Simulation summary

crystal & symmetry & system & theory & remark & result \\
\hline
hafnium boride HfB$_2$ & P6/mmm & scandium diffusing by the vacancy mechanism, on the Hf sublattice, in a pair with one Hf vacancy & DFT-r2SCAN & this method missed its lab check; may not be converged with the cell's size & activation energy of diffusion at a fixed vacancy concentration 6.69 eV \\
chd adsorbed on Ir(111) precovered with 1.9 (Cp) per nm² & - & 1.61 nm² cell, chd: 1,3-cyclohexadiene & rev-vdW-DF2 & this method missed its lab check on clean surfaces; the layer has a lower arrangement that the search missed & adsorption energy (negative if bound) -2.16 eV \\
ZrSiO4 & I41/amd & La on Zr's site next to a vacancy of O, charge -2, spin 1/2, about Cs symmetry, nucleus: O with 1 Si at 1.69 Å and 2 Zr at 2.11 to 2.32 Å, 2.32 Å from the atom with the most spin & DFT-HSE06 & - & principal ¹⁷O hyperfine value (smallest in size) 8.31 MHz; principal ¹⁷O hyperfine value (middle in size) 9.98 MHz; principal ¹⁷O hyperfine value (largest in size) 12.3 MHz; core-polarization part of the isotropic ¹⁷O hyperfine coupling -0.71 MHz \\
a-InGaO (In:Ga = 3:1) & - & O atom (bonded to 2 In and 1 Ga; 2.50 Å from the defect) at interstitial H (charge -1; as H on metal; nearest metals In at 1.8 Å, In at 2.3 Å, Ga at 2.4 Å, Ga at 2.6 Å and Ga at 2.9 Å) & LAK on r2SCAN geometries & such values missed their lab check; a learned potential made the glass; it may ionize in a larger cell; usually not the lowest form at this charge & quadrupole coupling C_Q of ¹⁷O 3.99 MHz \\
monoclinic (P21/c) Hf0.5Zr0.5O2 with Mg on 3.12% of the cation sites and Ta on 6.25% of the cation sites & - & stress-free, one quasi-random Zr15Hf14Ta2MgO64 cell & r2SCAN+rVV10 & - & mean static permittivity (at fixed strain) 19.0; lowest principal static permittivity (at fixed strain) 15.4; middle principal static permittivity (at fixed strain) 19.8; highest principal static permittivity (at fixed strain) 21.6 \\
ordered Hf$_{0.5}$Zr$_{0.5}$O$_2$ & Pc & ($\mathrm{W_{Hf}}$ + $\mathrm{Sc_{Hf}}$) complex, defect with net charge +1 in the polar orthorhombic polymorph, (001) planes occupied alternately by hafnium and zirconium & DFT-r2SCAN & - & Bader charge of O (one atom 4.0 Å from the defect's centre) -1.33 e \\
a-GaZnO (Ga:Zn = 1:1) & - & H atom (of a hydroxyl; nearest O at 0.973 and 1.85 Å; its O has Ga at 1.90 Å (which has 5 O), Zn at 2.02 Å (4 O)) at interstitial H (charge +1; as a hydroxyl; nearest metals Ga at 2.4 Å, Ga at 2.4 Å, Zn at 2.5 Å, Zn at 2.6 Å and Zn at 2.9 Å) & HSE06 on r2SCAN geometries & such values missed their lab check, which had only other elements; a learned potential made the glass & quadrupole coupling C_Q of ²H 0.267 MHz; field-gradient asymmetry η 0.08 \\
MFM capacitor at 0 V (ferroelectric: Pca21 Hf$_{0.5}$Zr$_{0.5}$O$_2$ (111), both electrodes: Pt (111)) & - & 6 cation planes thick, ordered alloy, fcc Pt strained to fit the film, abrupt single-domain model, polarization counted from cubic fluorite, polarized from bottom to top, with one O vacancy just under cation plane 3 from the bottom (by its place in the cubic fluorite), on a site that is threefold in the bulk, one per 45 Å², neutral cell & PBEsol with a finer k-mesh on r2SCAN+rVV10 geometries & not checked against measurements; an electrode reconstructed; includes a local reversal of the film's polarization; the defect may be spread over several sites; includes a change in the film far from the defect; includes a slide or shear of the stack; includes the electrode's rearranging & vacancy formation energy (relative to O2 at 0 K, uncorrected) 3.78 eV \\
a bilayer of GaSe-type GaInSe2 (Se-In-Ga-Se from the bottom) on ZrSe2 in AbC CaaC stacking & - & sites lettered from the bottom, anions in capitals, strained to a common lattice & HSE06-D3(BJ) on r2SCAN+rVV10 geometries & not checked against measurements & electrostatic potential step (vacuum above minus below) 345.6 mV \\
amorphous HfO$_2$ surface with an F coverage of 6.7 nm⁻² & - & etch step *HfF4 + HF(g) → *HfF4-F + H (on 1 O), where F is shared with Hf (HF splitting its H-F bond), Hf site with initial d(Hf–O) = 1.96, 2.03, 2.03 Å and d(Hf–F) = 2.16, 2.18, 2.25, 2.43 Å, 1.19 nm² supercell & r2SCAN+rVV10 & one patch of a glass that a learned potential made; one site of one small amorphous model; the surface is metastable, as it has a lower form & zero-point correction to the adsorption energy before reaction 0.07 eV \\
SiO$_2$(101) (α-cristobalite) with 4.9 F nm⁻² & - & ligand transfer F* + Sn(CH3)4 → CH3* + SnF(CH3)3, which hands CH3 to a top Si atom (originally bonded to 3 O and 1 F), A = 1.63 nm² per surface cell & ωB97M-V//r2SCAN+rVV10 with a CCSD(T) cluster correction & r2SCAN+rVV10 missed its lab check on barriers & activation barrier (from the adsorbed state) 2.02 eV; transition-state energy (relative to the separated reactants) 1.61 eV; reverse barrier (from the adsorbed products) 1.82 eV; overall barrier (largest rise from any state to a later one, desorption included) 2.02 eV \\
bare Ge(100), with buckled dimers (p(2×2)) & - & C atom (bonded to H and 2 C, and to Ge of the surface; one of 2 alike) of intact adsorbed Ru(EtCp)2, coverage 0.78 per nm² & r2SCAN ΔSCF on r2SCAN+rVV10 geometries & not checked against measurements; partly dissociated, with a bond stretched by over 18% & core-level C 1s binding-energy shift (relative to C bonded to H, 2 C and Ru in gaseous Ru(EtCp)2, the lower in binding energy of 2 such) -0.61 eV; initial-state part of the C 1s shift (relative to C bonded to H, 2 C and Ru in gaseous Ru(EtCp)2, the lower in binding energy of 2 such) 1.32 eV; final-state (screening) part of the C 1s shift (relative to C bonded to H, 2 C and Ru in gaseous Ru(EtCp)2, the lower in binding energy of 2 such) -1.93 eV \\